Relaxed structures from a DFT study of interstitial H in a stack of amorphous HfO2 and amorphous SiO2 between TiN(001) electrodes with 1.7 more O per nm²

They can include metastable forms and reference structures, such as a clean host or a free molecule. Learned potentials proposed many of the starting structures, and made any amorphous part.

A periodic cell (HHf35N65O122Si24Ti65), relaxed in r2SCAN:
312
Lattice="10.79 0 0 0 10.79 0 -0.2897 2.055 31.5144" pbc="T T T"
N 6.398 0.313 0.033
N 3.944 1.964 0.034
N 5.549 4.437 0.007
N 4.701 8.57 0.045
N 8.875 9.432 0.023
N 2.255 10.242 0.024
N 8.072 2.759 0.095
Ti 3.499 4.035 0.129
N 9.715 5.288 0.059
Ti 1.017 5.712 0.121
Ti 5.132 6.513 0.127
N 7.199 6.899 0.054
Ti 2.658 8.162 0.126
Ti 4.328 10.648 0.065
Ti 5.973 2.352 0.153
Ti 6.426 0.288 2.13
N 8.487 0.712 2.091
Ti 10.561 1.123 2.063
N 1.824 1.538 2.07
Ti 3.874 1.931 2.117
N 5.99 2.362 2.117
Ti 8.122 2.77 2.104
N 10.141 3.197 2.075
Ti 1.385 3.561 2.113
N 3.488 4.024 2.107
Ti 5.609 4.446 2.148
N 7.644 4.847 2.091
Ti 9.681 5.267 2.11
N 0.99 5.687 2.091
Ti 3.065 6.098 2.108
N 5.154 6.521 2.101
Ti 7.258 6.943 2.103
N 9.297 7.353 2.071
Ti 0.532 7.796 2.118
N 2.646 8.187 2.096
Ti 4.756 8.614 2.137
N 6.823 9.009 2.078
Ti 8.887 9.435 2.099
N 0.164 9.85 2.059
Ti 2.217 10.296 2.096
N 4.324 10.67 2.104
N 6.406 0.293 4.229
N 10.549 1.133 4.227
N 3.896 1.959 4.247
Ti 5.984 2.36 4.207
N 8.059 2.783 4.239
N 1.406 3.613 4.222
Ti 3.477 4.029 4.211
N 5.568 4.445 4.225
N 9.709 5.277 4.212
Ti 1.006 5.7 4.197
N 3.075 6.11 4.226
Ti 5.145 6.522 4.195
N 7.232 6.933 4.224
Ti 9.3 7.35 4.242
N 0.582 7.778 4.199
Ti 2.654 8.188 4.207
N 4.746 8.6 4.218
Ti 6.829 9.023 4.214
N 8.891 9.431 4.204
Ti 0.169 9.857 4.241
N 2.242 10.27 4.237
Ti 4.319 10.685 4.224
Ti 8.474 0.718 4.282
Ti 1.831 1.545 4.283
Ti 10.126 3.195 4.272
Ti 7.647 4.851 4.255
N 5.972 2.37 6.336
Ti 1.38 3.631 6.347
N 3.475 4.045 6.316
Ti 5.564 4.453 6.299
N 7.634 4.86 6.348
Ti 9.701 5.283 6.301
N 0.995 5.708 6.317
N 5.159 6.526 6.3
N 9.305 7.353 6.349
Ti 0.589 7.786 6.289
N 2.673 8.196 6.305
Ti 4.763 8.597 6.291
Ti 8.898 9.425 6.31
N 0.172 9.851 6.348
N 4.325 10.68 6.344
Ti 6.407 11.074 6.33
N 8.47 0.713 6.369
Ti 10.547 1.123 6.371
N 1.819 1.555 6.363
Ti 3.89 1.981 6.411
Ti 8.037 2.796 6.391
N 10.112 3.205 6.365
Ti 3.103 6.12 6.361
Ti 7.215 6.932 6.367
N 6.829 9.017 6.362
Ti 2.243 10.268 6.387
Ti 4.403 10.624 8.344
Ti 8.418 0.662 8.423
Ti 1.791 1.606 8.415
Ti 5.939 2.379 8.417
Ti 10.093 3.275 8.396
Ti 3.471 4.074 8.364
N 5.538 4.456 8.364
Ti 7.608 4.832 8.425
N 9.714 5.284 8.402
Ti 0.957 5.778 8.374
Ti 5.186 6.542 8.365
Ti 9.347 7.347 8.429
N 0.601 7.788 8.396
Ti 2.706 8.194 8.367
N 4.792 8.619 8.359
N 8.903 9.422 8.397
Ti 0.145 9.757 8.412
N 1.346 3.686 8.51
N 3.098 6.129 8.489
N 7.245 6.94 8.526
Ti 6.846 9.062 8.481
N 6.387 11.079 8.461
N 10.542 1.115 8.568
N 3.871 1.965 8.559
N 8.018 2.776 8.607
N 2.299 10.271 8.684
O 3.006 8.139 10.373
O 1.686 1.92 10.524
O 5.851 2.479 10.504
O 7.586 4.824 10.53
O 1.112 5.988 10.524
O 5.232 6.494 10.484
O 9.241 7.215 10.499
O 0.226 9.828 10.454
O 8.533 0.704 10.574
O 10.021 3.061 10.579
O 3.136 4.09 10.603
O 7.093 8.95 10.62
Hf 3.865 2.158 10.718
Hf 3.31 6.187 10.681
Hf 7.202 6.849 10.714
Hf 10.614 0.976 10.849
Hf 7.784 2.843 10.874
Hf 2.251 9.849 10.939
Hf 0.93 4.035 11.07
O 4.017 10.916 11.313
Hf 10.594 7.256 11.905
Hf 7.866 10.104 12.036
O 1.55 8.318 12.339
O 10.463 5.26 12.438
O 1.394 11.096 12.397
O 6.98 1.172 12.615
O 2.978 5.787 12.696
O 9.396 8.894 12.736
O 9.848 1.285 12.768
O 4.004 2.271 12.799
O 8.104 3.502 12.85
O 7.052 6.79 12.842
O 1.38 3.422 12.973
O 6.12 9.558 13.04
Hf 5.001 11.3 13.233
O 5.229 4.464 13.301
Hf 3.377 3.998 13.832
Hf 7.018 4.951 13.778
Hf 0.969 1.499 13.855
Hf 2.288 7.307 13.881
Hf 8.384 1.845 14.075
O -0.03 7.202 14.062
O 4.096 8.057 14.166
Hf 6.091 7.967 14.307
Hf 10.636 4.813 14.416
O 8.257 10.482 14.395
O 3.715 10.711 14.684
O 10.248 2.804 14.822
Hf 9.83 8.994 14.777
O 2.523 2.272 14.937
O 1.76 5.489 14.919
O 8.756 5.468 14.975
O 5.773 1.308 15.075
O 0.165 10.83 15.093
H 6.408 2.814 15.272
O 6.128 6.15 15.311
O 7.18 3.434 15.363
O 7.998 8.178 15.466
O 1.767 8.475 15.532
O 4.2 3.927 15.771
O 5.605 9.197 15.929
O 8.441 1.444 16.123
Hf 4.043 1.757 16.099
Hf 3.561 9.258 16.16
Hf 7.25 10.341 16.315
O 3.452 6.855 16.461
O -0.135 5.239 16.616
O 10.226 7.779 16.626
Hf 8.592 6.477 16.73
Hf 1.379 6.7 16.757
Hf 10.377 11.854 16.793
Hf 4.973 5.505 16.855
O 9.212 10.072 17.039
O 1.036 2.512 17.138
O 3.097 11.053 17.127
Hf 7.743 2.807 17.53
O 6.521 11.743 17.611
O 6.007 3.882 17.82
O 6.724 6.639 17.78
O 8.649 4.71 18.089
O 9.588 2.358 18.209
O 3.88 2.459 18.203
O 1.331 8.229 18.223
O 6.923 9.345 18.221
Hf 0.086 3.974 18.327
O 0.582 10.862 18.268
Hf 10.195 8.966 18.443
O 1.546 5.552 18.454
O 4.017 8.91 18.451
Hf 2.087 1.561 18.594
O 4.378 6.087 18.716
O 9.115 7.266 18.933
Hf 5.643 7.82 19.042
O 7.298 2.201 19.493
Hf 5.422 3.02 19.495
Hf 7.029 10.904 19.483
O 1.512 3.182 19.574
Hf 2.385 8.998 19.7
Hf 2.76 5.542 20.033
Hf 8.428 5.672 19.991
O 8.981 10.286 19.969
O 5.166 11.776 20.088
O 2.599 11.097 20.209
O 10.093 4.58 20.418
O 0.347 9.094 20.404
O 6.803 4.451 20.49
O 2.903 7.419 20.617
O 4.378 4.415 20.717
O 6.333 9.292 20.659
O 5.842 6.803 20.791
Si 3.922 11.455 21.076
Si 10.01 9.959 21.21
Si 5.671 5.302 21.309
O 1.586 5.171 21.584
O 4.202 10.05 21.806
Si 0.215 4.417 21.854
O 8.308 6.206 21.876
O -0.093 11.243 21.862
O 3.838 1.996 21.996
Si 5.771 9.664 22.125
O 0.417 2.884 22.305
O 9.265 9.092 22.349
O 6.547 11.052 22.529
O 5.598 5.116 22.893
Si 0.481 12.241 22.995
O 10.203 5.049 23.107
Si 8.822 5.841 23.366
O 5.755 8.643 23.358
O 2.012 11.826 23.373
O 6.523 2.733 23.473
Si 3.4 1.816 23.59
O 0.651 8.397 23.634
Si 9.821 8.574 23.796
Si 6.241 11.978 23.86
Si 6.344 4.252 24.05
O 3.222 9.092 24.063
O 7.791 4.933 24.234
O 9.093 7.202 24.186
O 4.65 11.772 24.206
O 10.476 12.058 24.384
O 3.205 3.133 24.488
Si 4.656 8.493 24.543
Si 1.779 8.803 24.737
O 4.384 6.939 24.887
O 9.559 9.673 24.941
O 7.137 11.457 25.054
O 5.42 4.191 25.379
O 1.269 10.142 25.471
Si -0.207 10.826 25.461
Si 3.874 3.871 25.795
O 1.973 7.588 25.794
O 5.133 9.167 25.931
O 2.992 5.183 26.118
Si 3.314 6.738 26.114
Si 7.167 11.568 26.683
O 10.275 11.334 26.925
O 7.867 2.2 26.972
O 3.798 3.076 27.178
O 7.876 10.198 27.163
O 5.625 11.7 27.181
O 4.001 7.347 27.462
Si 4.92 8.701 27.496
O 8.228 4.81 27.569
O 8.676 7.499 27.598
O 1.716 12.431 27.63
O 10.193 3.005 27.785
Si 8.596 3.268 27.962
Si 0.132 12.363 28.006
Si 7.92 8.876 28.123
O 6.33 8.466 28.2
O 4.173 9.88 28.341
Si 2.839 2.533 28.38
Si 8.549 6.121 28.511
Si 5.013 11.271 28.622
O 3.936 12.381 29.224
O 2.099 3.522 29.39
O 9.819 5.649 29.422
O 8.119 2.933 29.464
O 7.357 6.494 29.547
O 8.701 9.288 29.468
O -0.082 11.817 29.483
O 6.27 11.082 29.572
Ti 8.164 2.792 31.282
Ti 1.626 3.597 31.263
Ti 9.905 5.293 31.251
Ti 8.972 9.37 31.282
Ti -0.125 11.869 31.327
Ti 7.306 6.864 31.352
Ti 6.524 11.086 31.433
N 10.287 3.209 31.497
N 1.147 5.664 31.49
N 2.783 8.155 31.474
N 0.291 9.797 31.508

A periodic cell (HHf35N65O122Si24Ti65), relaxed in r2SCAN:
312
Lattice="10.79 0 0 0 10.79 0 -0.2897 2.055 31.5144" pbc="T T T"
N 10.553 1.135 -0.001
N 1.415 3.59 0
N 5.526 4.417 0.029
N 0.557 7.723 0.018
N 8.851 9.413 0.042
N 2.235 10.225 0.044
N 6.375 0.292 0.053
N 3.921 1.944 0.058
N 8.049 2.741 0.111
N 9.691 5.275 0.082
Ti 0.993 5.694 0.146
N 7.177 6.88 0.075
N 4.675 8.551 0.066
Ti 4.303 10.629 0.09
Ti 5.951 2.331 0.176
Ti 3.476 4.015 0.153
Ti 5.107 6.492 0.154
Ti 2.635 8.142 0.152
N 8.464 0.689 2.109
Ti 10.537 1.099 2.088
N 1.802 1.515 2.092
Ti 3.852 1.907 2.14
N 5.968 2.339 2.139
Ti 8.097 2.748 2.124
N 10.118 3.175 2.094
Ti 1.361 3.538 2.139
N 3.466 4.002 2.128
N 7.621 4.826 2.112
Ti 9.655 5.248 2.134
N 0.967 5.666 2.115
Ti 3.044 6.08 2.133
N 5.132 6.499 2.128
Ti 7.234 6.923 2.126
N 9.273 7.333 2.096
Ti 0.509 7.775 2.146
N 2.623 8.165 2.125
N 6.799 8.987 2.101
Ti 8.864 9.411 2.119
N 0.141 9.827 2.082
Ti 2.196 10.273 2.12
N 4.302 10.647 2.128
Ti 6.404 0.264 2.153
Ti 5.588 4.425 2.173
Ti 4.733 8.591 2.163
N 10.527 1.107 4.245
Ti 5.963 2.333 4.226
N 1.383 3.587 4.239
Ti 3.455 4.005 4.23
N 5.546 4.42 4.248
N 9.688 5.252 4.236
Ti 0.984 5.676 4.219
Ti 5.12 6.499 4.217
N 0.559 7.752 4.233
Ti 2.631 8.161 4.238
Ti 6.806 8.996 4.241
N 8.868 9.405 4.228
Ti 8.452 0.691 4.305
Ti 1.809 1.517 4.301
N 3.874 1.932 4.268
N 8.037 2.758 4.26
Ti 10.102 3.168 4.286
Ti 7.625 4.829 4.279
N 3.051 6.085 4.259
N 7.209 6.909 4.253
Ti 9.278 7.327 4.27
N 4.722 8.575 4.251
Ti 0.146 9.831 4.262
N 2.218 10.242 4.268
Ti 4.296 10.656 4.251
N 6.384 11.057 4.254
N 3.453 4.014 6.334
Ti 5.543 4.426 6.32
Ti 9.681 5.256 6.324
N 5.134 6.498 6.332
Ti 0.567 7.757 6.329
N 2.648 8.166 6.346
Ti 4.736 8.569 6.333
Ti 8.881 9.395 6.337
N 8.449 0.684 6.386
Ti 10.524 1.094 6.381
N 1.797 1.522 6.388
Ti 3.876 1.945 6.431
N 5.952 2.341 6.354
Ti 8.017 2.769 6.415
N 10.092 3.175 6.396
Ti 1.36 3.6 6.352
N 7.613 4.832 6.37
N 0.972 5.678 6.353
Ti 3.074 6.093 6.406
Ti 7.19 6.903 6.405
N 9.283 7.325 6.381
N 6.805 8.988 6.394
N 0.15 9.823 6.384
Ti 2.219 10.233 6.423
N 4.303 10.647 6.374
Ti 6.382 11.045 6.357
Ti 8.421 0.638 8.444
Ti 1.741 1.574 8.44
Ti 5.922 2.357 8.437
Ti 10.105 3.229 8.44
Ti 3.442 4.031 8.38
N 5.518 4.427 8.378
Ti 7.603 4.796 8.446
N 9.692 5.245 8.417
Ti 0.914 5.7 8.427
Ti 5.154 6.505 8.407
N 0.575 7.753 8.445
Ti 2.659 8.167 8.418
N 4.763 8.582 8.412
N 8.888 9.392 8.421
Ti 4.371 10.579 8.384
N 3.848 1.923 8.538
N 1.346 3.63 8.48
N 3.058 6.094 8.525
N 7.224 6.906 8.547
Ti 9.341 7.321 8.46
Ti 6.831 9.04 8.521
Ti 0.118 9.762 8.465
N 6.364 11.053 8.488
N 10.523 1.104 8.573
N 8.011 2.748 8.624
N 2.263 10.24 8.738
O 5.808 2.543 10.528
O 7.578 4.779 10.52
O 9.239 7.113 10.542
O 2.917 8.093 10.458
O 0.18 9.892 10.505
O 8.517 11.473 10.508
O 1.658 1.922 10.628
O 3.147 4.026 10.587
O 1.01 5.811 10.59
O 5.187 6.42 10.582
O 7.144 8.91 10.617
Hf 3.832 2.081 10.659
O 10.079 3.046 10.699
Hf 3.239 6.13 10.651
Hf 7.179 6.806 10.698
Hf 7.781 2.782 10.868
Hf 2.154 9.804 11.018
Hf 10.582 0.995 11.094
O 3.962 10.85 11.258
Hf 1.02 3.932 11.357
Hf 10.481 7.05 12.03
Hf 7.914 10.127 12.026
H 5.267 4.22 12.147
O 1.38 8.162 12.391
O 6.818 1.121 12.487
O 1.324 11.103 12.52
O 10.5 5.022 12.64
O 3.93 2.222 12.742
O 2.707 5.493 12.65
O 9.45 1.068 12.753
O 7.993 3.465 12.839
O 9.375 8.79 12.755
O 7.215 6.67 12.856
O 6.101 9.506 12.94
O 5.214 4.486 13.079
Hf 4.931 11.195 13.173
O 1.399 3.164 13.497
Hf 2.309 7.157 13.837
Hf 7.089 4.897 13.886
O 4.153 7.739 13.886
Hf 3.356 3.883 13.963
Hf 8.05 1.733 14.085
O 10.53 6.953 14.199
Hf 6.125 7.915 14.172
Hf 1.819 1.006 14.332
O 3.358 10.377 14.274
O 8.214 10.382 14.423
Hf -0.076 4.687 14.615
Hf 9.811 8.957 14.752
O 5.946 11.633 14.944
O 0.199 10.694 15.034
O 3.491 2.085 15.099
O 9.677 2.936 15.072
O 1.83 5.459 15.054
O 6.785 3.244 15.16
O 6.035 6.136 15.174
O 1.744 8.367 15.396
O 8.547 5.194 15.464
O 8.014 8.083 15.472
O 4.252 4.256 15.743
O 5.544 9.07 15.79
Hf 3.547 9.195 16.073
O 8.185 1.453 16.238
O 1.253 2.013 16.235
Hf 5.117 2.289 16.247
Hf 7.129 10.318 16.274
O 3.488 7.037 16.532
Hf 10.239 1.105 16.574
O -0.062 5.322 16.741
O 10.327 7.909 16.709
Hf 8.215 3.486 16.778
Hf 1.405 6.814 16.818
Hf 5.013 5.727 16.852
Hf 8.651 6.72 16.927
O 3.104 10.848 16.949
O 9.161 10.107 16.98
O 6.222 3.903 17.505
O 6.078 11.597 17.532
O 9.869 2.768 17.748
O 6.716 6.778 17.662
Hf 2.243 1.566 17.98
O 4.09 2.556 18.087
O 0.502 11.059 18.131
O 1.473 8.441 18.212
O 6.978 9.345 18.166
O 8.665 4.967 18.259
Hf 10.312 9.222 18.421
O 4.141 8.982 18.542
Hf 0.071 4.291 18.597
O 1.616 5.768 18.615
O 4.483 6.202 18.757
O 9.123 7.453 18.983
O 1.492 3.099 19.07
Hf 5.744 7.934 19.061
O 7.529 2.128 19.177
Hf 5.808 3.075 19.307
Hf 7.029 10.991 19.345
Hf 2.531 9.168 19.732
O 9 10.327 19.935
O 2.726 11.316 19.87
Hf 2.952 5.719 20.105
Hf 8.414 5.916 20.135
O 5.32 12.013 20.143
O 0.451 9.298 20.399
O 10.159 4.772 20.546
O 7.038 4.312 20.557
O 4.581 4.473 20.626
O 6.315 6.666 20.619
O 6.298 9.38 20.618
O 3.075 7.567 20.703
Si 3.914 11.7 20.9
Si 10.01 10.028 21.2
Si 5.883 5.226 21.282
O 1.726 5.113 21.561
O 4.131 10.248 21.632
O 3.729 2.135 21.933
O 10.564 11.326 21.947
Si 0.298 4.526 21.957
O 8.416 6.227 22.048
Si 5.679 9.812 22.045
O 0.383 2.96 22.303
O 9.291 9.063 22.287
O 6.52 11.126 22.513
O 5.753 5.191 22.872
Si 0.44 1.534 23.021
O 5.637 8.731 23.227
O 10.374 5.181 23.253
O 1.972 11.88 23.345
Si 3.36 1.885 23.524
O 6.56 2.789 23.5
Si 8.932 5.881 23.529
O 0.648 8.469 23.617
Si 9.82 8.645 23.778
Si 6.224 12.036 23.85
O 3.19 9.199 24.032
Si 6.409 4.304 24.083
O 4.62 11.847 24.13
O 7.878 4.94 24.338
O 9.131 7.286 24.294
O 10.49 12.201 24.448
O 3.188 3.187 24.456
Si 4.617 8.563 24.477
Si 1.762 8.886 24.724
O 4.338 7.003 24.794
O 9.542 9.806 24.856
O 7.092 11.48 25.049
O 5.407 4.259 25.356
O 1.243 10.212 25.468
Si -0.222 10.915 25.462
Si 3.857 3.915 25.767
O 1.966 7.659 25.764
O 5.142 9.196 25.869
O 2.975 5.234 26.064
Si 3.301 6.787 26.05
Si 7.161 11.584 26.678
O 10.252 11.354 26.947
O 7.869 2.214 26.962
O 3.766 3.123 27.155
O 7.872 10.21 27.153
O 5.626 11.728 27.188
O 4.014 7.371 27.391
Si 4.924 8.728 27.438
O 8.209 4.815 27.593
O 8.674 7.503 27.617
O 1.699 12.451 27.631
O 10.178 3.018 27.824
Si 8.578 3.272 27.982
Si 0.12 12.375 28.032
Si 7.913 8.887 28.121
O 6.323 8.474 28.157
O 4.164 9.895 28.287
Si 2.829 2.554 28.371
Si 8.533 6.127 28.535
Si 4.999 11.279 28.615
O 3.924 12.394 29.206
O 2.091 3.526 29.401
O 9.796 5.644 29.448
O 8.086 2.916 29.473
O 8.671 9.296 29.479
O -0.085 11.81 29.503
O 7.335 6.505 29.562
O 6.235 11.062 29.585
Ti 8.141 2.77 31.296
Ti 1.606 3.581 31.276
Ti 9.881 5.272 31.278
Ti 8.947 9.355 31.297
Ti 7.283 6.849 31.373
Ti -0.143 11.854 31.352
N 2.759 8.135 31.499
Ti 6.495 11.067 31.45

A periodic cell (HHf35N65O122Si24Ti65), relaxed in r2SCAN:
312
Lattice="10.79 0 0 0 10.79 0 -0.2897 2.055 31.5144" pbc="T T T"
N 6.385 0.254 0.039
N 3.935 1.904 0.047
N 5.536 4.377 0.013
N 0.564 7.683 -0.001
N 4.685 8.511 0.048
N 8.861 9.371 0.027
N 2.247 10.182 0.025
N 8.056 2.703 0.096
Ti 3.486 3.975 0.134
N 9.698 5.238 0.068
Ti 1.001 5.652 0.129
Ti 5.116 6.451 0.135
N 7.186 6.84 0.062
Ti 2.647 8.101 0.131
Ti 4.311 10.59 0.068
Ti 5.963 2.291 0.158
Ti 6.418 0.223 2.135
N 8.473 0.647 2.091
Ti 10.543 1.058 2.068
N 1.812 1.475 2.061
Ti 3.864 1.867 2.125
N 5.979 2.299 2.123
Ti 8.108 2.71 2.113
N 10.127 3.136 2.078
Ti 1.369 3.5 2.12
N 3.476 3.96 2.111
N 7.63 4.785 2.1
Ti 9.664 5.207 2.114
N 0.976 5.624 2.1
Ti 3.055 6.036 2.116
N 5.142 6.456 2.114
Ti 7.244 6.88 2.115
N 9.283 7.29 2.084
Ti 0.517 7.726 2.125
N 2.633 8.121 2.103
Ti 4.743 8.545 2.14
N 6.809 8.945 2.084
Ti 8.874 9.37 2.101
N 0.15 9.784 2.06
Ti 2.205 10.229 2.106
N 4.312 10.605 2.109
Ti 5.597 4.386 2.154
N 10.536 1.062 4.218
N 3.887 1.887 4.241
Ti 5.973 2.294 4.22
N 8.049 2.715 4.245
N 1.396 3.544 4.216
Ti 3.465 3.964 4.215
N 5.557 4.376 4.236
N 9.698 5.207 4.227
Ti 0.987 5.631 4.197
N 3.059 6.039 4.239
Ti 5.133 6.452 4.214
N 7.219 6.864 4.239
N 0.568 7.705 4.216
Ti 2.64 8.111 4.217
N 4.732 8.527 4.231
Ti 6.816 8.949 4.22
N 8.875 9.36 4.212
Ti 0.15 9.78 4.233
N 2.228 10.195 4.23
Ti 4.315 10.609 4.233
N 6.394 11.014 4.235
Ti 8.461 0.65 4.285
Ti 1.822 1.468 4.266
Ti 10.115 3.129 4.271
Ti 7.639 4.785 4.268
Ti 9.287 7.279 4.264
N 1.814 1.469 6.346
N 5.964 2.298 6.347
Ti 1.375 3.546 6.321
N 3.465 3.967 6.323
Ti 5.557 4.386 6.316
Ti 9.698 5.205 6.325
N 0.981 5.628 6.349
N 5.144 6.45 6.324
Ti 0.569 7.702 6.311
N 2.654 8.116 6.327
Ti 4.751 8.515 6.317
Ti 8.881 9.352 6.321
Ti 2.225 10.176 6.348
N 4.314 10.602 6.345
Ti 6.402 10.997 6.333
N 8.461 0.641 6.368
Ti 10.534 1.05 6.351
Ti 3.888 1.909 6.376
Ti 8.033 2.722 6.389
N 10.108 3.128 6.392
N 7.629 4.786 6.374
Ti 3.076 6.041 6.378
Ti 7.202 6.858 6.385
N 9.289 7.276 6.375
N 6.814 8.94 6.384
N 0.156 9.771 6.357
Ti 4.379 10.563 8.334
Ti 8.425 0.611 8.427
Ti 1.804 1.46 8.408
Ti 5.913 2.314 8.435
N 1.378 3.555 8.405
Ti 3.429 3.977 8.39
N 5.529 4.382 8.362
N 9.711 5.191 8.423
Ti 5.161 6.455 8.4
N 0.574 7.703 8.416
Ti 2.661 8.135 8.399
N 4.769 8.547 8.383
N 8.885 9.35 8.4
Ti 0.117 9.715 8.447
N 10.531 1.06 8.516
Ti 10.171 3.178 8.453
Ti 7.636 4.732 8.467
Ti 0.925 5.656 8.454
N 3.066 6.056 8.525
Ti 9.331 7.27 8.468
N 6.375 11.006 8.46
N 3.871 1.882 8.577
N 8.033 2.702 8.63
N 7.221 6.853 8.552
Ti 6.833 8.994 8.552
N 2.272 10.155 8.575
O 1.82 1.325 10.388
O 2.872 8.112 10.401
O 0.16 9.845 10.441
O 5.81 2.443 10.453
O 3.129 4.057 10.463
O 7.579 4.715 10.499
O 5.168 6.426 10.522
O 9.204 7.116 10.539
O 8.523 11.451 10.482
O 1 5.817 10.592
O 7.108 8.864 10.607
O 10.351 3.03 10.719
Hf 3.215 6.134 10.69
Hf 7.162 6.725 10.758
Hf 3.775 2.132 10.884
Hf 7.695 2.682 10.969
Hf 2.131 9.886 11.009
Hf 10.581 0.988 11.061
O 3.925 10.856 11.445
Hf 1.022 4.068 11.713
Hf 10.478 7.163 12.018
Hf 7.885 10.115 12.018
O 1.383 8.289 12.373
O 6.866 1.087 12.479
H 4.781 2.038 12.51
O 2.558 2.706 12.475
O 1.179 11.073 12.52
O 9.433 1.247 12.704
O 10.353 5.184 12.669
O 2.493 5.586 12.65
O 9.355 8.847 12.747
O 7.825 3.486 12.863
O 7.053 6.597 12.87
O 6.138 9.496 12.987
O 4.886 4.436 13.233
Hf 4.935 11.141 13.28
O 4.157 7.698 13.738
O 1.021 3.471 13.94
Hf 6.659 4.774 13.869
Hf 2.268 7.345 13.881
Hf 8.048 1.78 14.123
Hf 3.138 4.087 14.117
Hf 1.791 1.173 14.198
O 10.552 7.126 14.2
Hf 6.075 7.885 14.2
O 3.254 10.417 14.331
O 8.248 10.445 14.409
O 3.662 2.107 14.654
Hf 10.526 4.853 14.702
Hf 9.817 9.054 14.785
O 0.178 10.815 14.99
O 5.979 11.615 14.989
O 9.536 3.034 15.132
O 1.812 5.68 15.098
O 6.673 3.218 15.254
O 5.935 6.147 15.258
O 7.967 8.173 15.505
O 1.762 8.52 15.477
O 8.451 5.25 15.579
O 5.461 9.119 15.784
O 4.019 4.181 15.999
O 1.364 2.02 16.23
Hf 3.534 9.383 16.229
O 8.208 1.452 16.267
Hf 4.945 2.192 16.292
Hf 7.144 10.328 16.255
Hf 10.283 1.181 16.564
O 3.499 7.152 16.564
O 10.312 7.947 16.732
Hf 8.136 3.487 16.845
O -0.05 5.395 16.778
Hf 1.423 6.902 16.849
Hf 4.929 5.723 16.919
Hf 8.583 6.767 16.95
O 3.481 11.268 16.876
O 9.217 10.159 16.961
O 6.104 11.622 17.537
O 6.18 4.006 17.571
O 9.902 2.834 17.749
O 6.678 6.82 17.721
Hf 2.23 1.657 18.057
O 0.568 11.109 18.118
O 4.09 2.632 18.225
O 1.502 8.568 18.22
O 6.987 9.382 18.16
O 8.669 5.019 18.315
Hf 10.309 9.26 18.419
O 4.096 9.121 18.532
Hf 0.04 4.383 18.605
O 1.58 5.885 18.67
O 4.43 6.307 18.799
O 9.131 7.527 19.025
O 7.538 2.22 19.103
O 1.513 3.216 19.077
Hf 5.706 8.007 19.064
Hf 5.799 3.159 19.339
Hf 7.044 11.069 19.308
Hf 2.509 9.233 19.806
O 9.017 10.403 19.918
O 2.739 11.377 19.895
Hf 2.925 5.783 20.146
Hf 8.403 5.991 20.157
O 5.37 12.058 20.163
O 0.453 9.359 20.42
O 7.031 4.38 20.599
O 10.155 4.851 20.578
O 6.298 6.742 20.635
O 6.312 9.44 20.601
O 4.57 4.56 20.653
O 3.083 7.637 20.75
Si 3.954 11.755 20.9
Si 9.998 10.089 21.199
Si 5.876 5.305 21.308
O 1.72 5.18 21.62
O 4.147 10.296 21.628
O 3.767 2.188 21.935
Si 0.285 4.59 21.983
Si 5.7 9.854 22.034
O 10.545 11.378 21.966
O 8.393 6.281 22.08
O 0.369 3.015 22.305
O 9.272 9.11 22.271
O 6.531 11.167 22.519
O 5.748 5.242 22.9
Si 0.444 1.591 23.021
O 5.645 8.761 23.209
O 10.357 5.226 23.287
O 1.981 11.929 23.312
Si 3.372 1.924 23.517
O 6.568 2.828 23.527
Si 8.916 5.931 23.553
O 0.638 8.505 23.586
Si 9.811 8.691 23.759
Si 6.228 12.07 23.854
O 3.191 9.216 23.999
Si 6.407 4.348 24.1
O 4.623 11.881 24.134
O 9.123 7.344 24.306
O 7.868 4.992 24.372
Si 4.617 8.582 24.449
O 3.189 3.218 24.456
O 10.522 12.26 24.463
Si 1.76 8.909 24.689
O 4.331 7.023 24.771
O 9.549 9.864 24.827
O 7.094 11.485 25.041
O 5.403 4.293 25.373
O 1.258 10.24 25.437
Si -0.203 10.951 25.445
O 1.956 7.679 25.729
Si 3.854 3.941 25.77
O 5.139 9.211 25.847
Si 3.29 6.809 26.024
O 2.965 5.255 26.063
Si 7.178 11.577 26.666
O 7.904 2.198 26.947
O 10.269 11.349 26.942
O 7.88 10.198 27.139
O 3.766 3.139 27.154
O 5.647 11.739 27.186
O 4 7.39 27.368
Si 4.923 8.735 27.412
O 8.22 4.794 27.583
O 8.675 7.483 27.599
O 1.719 12.435 27.632
O 10.202 3.009 27.832
Si 8.598 3.255 27.974
Si 0.14 12.362 28.028
O 6.322 8.46 28.128
Si 7.913 8.869 28.097
O 4.172 9.902 28.268
Si 2.841 2.55 28.366
Si 8.538 6.109 28.518
Si 5.014 11.277 28.604
O 3.947 12.396 29.201
O 2.094 3.511 29.4
O 9.802 5.625 29.432
O 8.097 2.888 29.461
O 7.339 6.482 29.547
O 8.672 9.267 29.461
O -0.072 11.783 29.493
O 6.247 11.036 29.574
Ti 8.153 2.735 31.282
Ti 1.609 3.546 31.272
Ti 9.89 5.236 31.255
Ti 8.956 9.318 31.272
Ti -0.131 11.81 31.337
Ti 7.291 6.812 31.359
Ti 6.506 11.027 31.435
N 10.271 3.155 31.498
N 1.133 5.608 31.493
N 2.77 8.095 31.481
